At the r2SCAN meta-GGA level, a (111)-oriented surface of Mg3Ga (Pm-3m, cubic) (7.5 Å film) shows a vacuum work function of 3.89 eV.